compound & space group & case & method & remark & result \\
\hline
MnPt$_{5}$(100) surface & No. 65 & film 7.7 angstroms in thickness & HSE06 & - & electronic density of states near the Fermi level (within about 0.2 eV) 0.514 states/eV per atom; spin polarisation near the Fermi level 6.66 %; highest spin magnetic moment among all atomic sites 4.519 μB \\
Au2GaSb & I-42d & (110) surface, 6.4 Å film & HISS & - & electronic density of states near the Fermi level (within about 0.2 eV) 0.288 states/eV per atom \\
CaFePN & No. 129 & - & vdW-DF-cx & - & electronic density of states near the Fermi level (within about 0.2 eV) 0.323 states/eV per atom \\
Hf$_{2}$NbVN$_{4}$(010) surface & No. 8 & film 6.2 angstroms in thickness & r2SCAN & - & electronic density of states near the Fermi level (within about 0.2 eV) 0.379 states/eV per atom \\
Sr2InSn & P21/m & (100) surface, 6.2 Å film & r²SCAN+SOC & - & electronic density of states near the Fermi level (within about 0.2 eV) 0.508 states/eV per atom \\
RhNi$_{3}$(111) surface & No. 221 & film 8.2 angstroms in thickness & LDA & doubtful & electronic density of states near the Fermi level (within about 0.2 eV) 1.923 states/eV per atom \\
Ni$_{4}$Cu(110) surface & No. 87 & film 11.7 angstroms in thickness & HSE06 & doubtful: the cells may be in different spin or electronic states, so their differences needn't come from the stated change & electronic density of states near the Fermi level (within about 0.2 eV) 0.239 states/eV per atom; spin polarisation near the Fermi level -13.83 %; highest spin magnetic moment among all atomic sites 1.024 μB \\
Hf$_{5}$In(10-10) surface & No. 189 & film 9.4 angstroms in thickness & LDA & - & electronic density of states near the Fermi level (within about 0.2 eV) 1.272 states/eV per atom \\
BaPt$_{2}$AsSb(100) surface & No. 11 & film 9.4 angstroms in thickness & r2SCAN & - & electronic density of states near the Fermi level (within about 0.2 eV) 0.410 states/eV per atom \\
MnNi$_{4}$Ge & No. 12 & - & r²SCAN+rVV10 & - & electronic density of states near the Fermi level (within about 0.2 eV) 0.657 states/eV per atom; spin polarisation near the Fermi level -26.24 %; highest spin magnetic moment among all atomic sites 3.542 μB \\
SrPdGa$_{2}$ & No. 166 & - & PBEsol & - & electronic density of states near the Fermi level (within about 0.2 eV) 0.784 states/eV per atom; average v$_{F}$ 4.621 10⁵ m/s \\
YScAs & P4/nmm & - & OFR2 & - & electronic density of states near the Fermi level (within about 0.2 eV) 0.773 states/eV per atom \\
Ru$_{2}$PtNi(11-20) surface & No. 160 & film 5.3 angstroms in thickness & PBEsol & - & electronic density of states near the Fermi level (within about 0.2 eV) 1.488 states/eV per atom \\
MnFe$_{2}$Ni$_{3}$(110) surface & No. 12 & film 9.3 angstroms in thickness & r2SCAN & - & electronic density of states near the Fermi level (within about 0.2 eV) 0.749 states/eV per atom; spin polarisation near the Fermi level -56.41 %; highest spin magnetic moment among all atomic sites 4.027 μB \\
Zr$_{2}$PS$_{2}$ & No. 166 & - & BEEF-vdW & - & electronic density of states near the Fermi level (within about 0.2 eV) 0.395 states/eV per atom; Hill shear modulus 20.12 GPa; E$_{VRH}$ 50.89 GPa; single-crystal elastic constant C11 140.8 GPa; single-crystal elastic constant C12 37.26 GPa; single-crystal elastic constant C13 8.77 GPa \\
RuCoNiAl & - & slab model of the (100) surface, thickness ≈ 7 Å & r2SCAN & - & electronic density of states near the Fermi level (within about 0.2 eV) 0.617 states/eV per atom; spin polarisation near the Fermi level -20.77 %; highest spin magnetic moment among all atomic sites 1.858 μB \\